DFT results

When a Ba_Y center in rhombohedral LaYAl2O6 in R32, rhombohedral (1 in every 4 substituted) is calculated with DFT (PBE) (remark: doubtful), the substitution energy is 4.32 eV.